Crystal & Symmetry & Functional & Range-separation parameter μ [Å⁻¹] \\
\hline
rhombohedral Na2Cd3Cl8 & #166 & a fit to the RPA's screening (on r2SCAN's bands) & 1.26 \\
BiScO3 & C2/c & a fit to the RPA's screening (on r2SCAN's bands) & 1.37 \\
rock salt ZnO & #225 & a fit to the RPA's screening (on r2SCAN's bands) & 1.50 \\
hexagonal Sc2(SeO3)3 & #176 & a fit to the RPA's screening (on r2SCAN's bands) & 1.30 \\
monoclinic CuCdAlTe3 & #8 & a fit to the RPA's screening (on r2SCAN's bands) & 1.15 \\
orthorhombic Sc2Se3 & #70 & a fit to the RPA's screening (on r2SCAN's bands) & 1.24 \\